Calculated properties

| compound | symmetry | theory | result |
|---|---|---|---|
| CoNiPt2 | Pmmm | r²SCAN + spin-orbit coupling | Ni orbital magnetic moment (spin quantization axis along b) 0.057 μB; Pt orbital magnetic moment (spin quantization axis along b) 0.083 μB; Co orbital magnetic moment (spin quantization axis along a) 0.047 μB; Ni orbital magnetic moment (spin quantization axis along a) 0.039 μB |
| Al2CrPd | P4/mmm | r²SCAN + spin-orbit coupling | orbital contribution to the Cr magnetic moment with spins oriented along the c axis -0.006 μB; Cr orbital magnetic moment (spin quantization axis along a) -0.007 μB |
| B4Mn2Nb | Immm | r²SCAN + spin-orbit coupling | Nb orbital magnetic moment (spin quantization axis along a) -0.011 μB; Mn orbital magnetic moment (spin quantization axis along a) 0.022 μB; Nb orbital magnetic moment (spin quantization axis along b) -0.010 μB; Mn orbital magnetic moment (spin quantization axis along b) 0.026 μB |
| FeSiW | Pnma | r²SCAN + spin-orbit coupling | W orbital magnetic moment (spin quantization axis along b) -0.004 μB; W orbital magnetic moment (spin quantization axis along a) -0.013 μB |
| Co4Y5Zr4 | I4/m | r²SCAN + spin-orbit coupling | orbital contribution to the Zr magnetic moment with spins oriented along the c axis -0.007 μB; Zr orbital magnetic moment (spin quantization axis along a) -0.009 μB |
| Pd5V | Cmmm | r²SCAN + spin-orbit coupling | orbital contribution to the V magnetic moment with spins oriented along the c axis 0.020 μB; orbital magnetic moment of vanadium with spins along [1 0.56 0] 0.014 μB |
| CCuMnSc2 | P4/mmm | r²SCAN + spin-orbit coupling | orbital contribution to the Mn magnetic moment with spins oriented along the c axis 0.009 μB; Mn orbital magnetic moment (spin quantization axis along a) 0.002 μB |
| Zr2CoCuZn | P21/m | r²SCAN + spin-orbit coupling | orbital magnetic moment of cobalt with spins along [0.96 0 1] 0.045 μB |
| Mn3Zr3S8 | R-3m | r²SCAN + spin-orbit coupling | orbital contribution to the Zr magnetic moment with spins oriented along the c axis -0.007 μB; Zr orbital magnetic moment (spin quantization axis along a) -0.010 μB |
| Cr3Mn2V3 | Pmmm | r²SCAN + spin-orbit coupling | Mn orbital magnetic moment (spin quantization axis along b) 0.011 μB; orbital contribution to the Mn magnetic moment with spins oriented along the c axis 0.010 μB |
| AlCr2Na3S6 | C2/m | r²SCAN + spin-orbit coupling | Cr orbital magnetic moment (spin quantization axis along a) -0.017 μB; Cr orbital magnetic moment (spin quantization axis along b) -0.017 μB |
| GeNiV | Pnma | r²SCAN + spin-orbit coupling | V orbital magnetic moment (spin quantization axis along a) -0.013 μB |
| CrPtRh2 | I-4m2 | r²SCAN + spin-orbit coupling | orbital contribution to the Cr magnetic moment with spins oriented along the c axis 0.021 μB; Cr orbital magnetic moment (spin quantization axis along a) 0.028 μB |
| Li3Mn2ZrSe6 | C2/m | r²SCAN + spin-orbit coupling | orbital magnetic moment of manganese with spins along [0.76 0 1] 0.020 μB; orbital magnetic moment of zirconium with spins along [0.76 0 1] 0.003 μB; orbital magnetic moment of manganese with spins along [1 0 −0.54] 0.018 μB; orbital magnetic moment of zirconium with spins along [1 0 −0.54] -0.001 μB |
| Co3FeIr4 | I4/mmm | r²SCAN + spin-orbit coupling | orbital contribution to the Ir magnetic moment with spins oriented along the c axis 0.048 μB; Ir orbital magnetic moment (spin quantization axis along a) 0.058 μB |
| Co5NiPt6 | Immm | r²SCAN + spin-orbit coupling | Ni orbital magnetic moment (spin quantization axis along a) 0.039 μB |
| Y2Co3 | Immm | r²SCAN + spin-orbit coupling | orbital contribution to the Y magnetic moment with spins oriented along the c axis -0.009 μB; Y orbital magnetic moment (spin quantization axis along a) -0.003 μB |
| AgAl2Cr | P4/mmm | r²SCAN + spin-orbit coupling | orbital contribution to the Cr magnetic moment with spins oriented along the c axis -0.004 μB; Cr orbital magnetic moment (spin quantization axis along a) -0.006 μB |
| As2CoSrV | I-4m2 | r²SCAN + spin-orbit coupling | orbital contribution to the As magnetic moment with spins oriented along the c axis 0.002 μB; As orbital magnetic moment (spin quantization axis along a) 0.002 μB |
| Cu6MnZn | P-6m2 | r²SCAN + spin-orbit coupling | orbital contribution to the Mn magnetic moment with spins oriented along the c axis 0.011 μB; Mn orbital magnetic moment (spin quantization axis along a) 0.011 μB |
| ZrCr2CP | Cmcm | r²SCAN + spin-orbit coupling | orbital magnetic moment of chromium with spins along [0 0.61 1] 0.001 μB; Cr orbital magnetic moment (spin quantization axis along a) -0.002 μB |
| FeRh2Sc | P4/mmm | r²SCAN + spin-orbit coupling | orbital contribution to the Fe magnetic moment with spins oriented along the c axis 0.049 μB; Fe orbital magnetic moment (spin quantization axis along a) 0.060 μB |
| CrSe3Sn | P21/m | r²SCAN + spin-orbit coupling | orbital magnetic moment of chromium with spins along [1 0 −0.29] 0.001 μB; orbital magnetic moment of tin with spins along [1 0 −0.29] -0.003 μB; Cr orbital magnetic moment (spin quantization axis along b) -0.009 μB |
| ClEuO2Sb | Cmcm | r²SCAN + spin-orbit coupling | Eu orbital magnetic moment (spin quantization axis along a) -0.021 μB; orbital contribution to the Eu magnetic moment with spins oriented along the c axis -0.021 μB |
| CoCuGe2Sr | I-4m2 | r²SCAN + spin-orbit coupling | orbital magnetic moment of cobalt with spins along [110] 0.092 μB |
| Na3In2CrO6 | C2/m | r²SCAN + spin-orbit coupling | orbital magnetic moment of chromium with spins along [0.26 0.02 1] -0.025 μB; orbital magnetic moment of chromium with spins along [0.97 1 0.02] -0.023 μB |
| GeTi2V | P4/mmm | r²SCAN + spin-orbit coupling | orbital contribution to the Ti magnetic moment with spins oriented along the c axis -0.009 μB |
| CrFeIr | P-6m2 | r²SCAN + spin-orbit coupling | orbital contribution to the Fe magnetic moment with spins oriented along the c axis 0.085 μB; Cr orbital magnetic moment (spin quantization axis along a) 0.019 μB |
| Fe3SnTi2 | P63/mmc | r²SCAN + spin-orbit coupling | orbital contribution to the Ti magnetic moment with spins oriented along the c axis -0.025 μB; orbital contribution to the Fe magnetic moment with spins oriented along the c axis 0.050 μB; orbital contribution to the Sn magnetic moment with spins oriented along the c axis 0.005 μB; Ti orbital magnetic moment (spin quantization axis along a) -0.035 μB; Fe orbital magnetic moment (spin quantization axis along a) 0.058 μB |
| Pd5Pt5Rh2 | C2/m | r²SCAN + spin-orbit coupling | orbital magnetic moment of rhodium with spins along [101] 0.089 μB; Rh orbital magnetic moment (spin quantization axis along b) 0.085 μB |
| Co2Ga2La3 | Immm | r²SCAN + spin-orbit coupling | orbital magnetic moment of cobalt with spins along [1 0 0.12] 0.078 μB; orbital magnetic moment of cobalt with spins along [2 0 −1] 0.080 μB |
| Fe4NbTi3 | P4/mmm | r²SCAN + spin-orbit coupling | orbital contribution to the Nb magnetic moment with spins oriented along the c axis -0.019 μB |